{"compound": "Ag2CrO4", "space_group": "Pnma", "system": "(010) surface, no spin", "method": "r²SCAN", "remark": "may be polar", "surface formation energy [J/m^2]": 0.56}
{"compound": "K₅CsB₁₂O₂₀Br₂(110) surface", "space_group": "Pm", "method": "r²SCAN", "remark": "may be polar", "surface formation energy [J/m^2]": 0.54}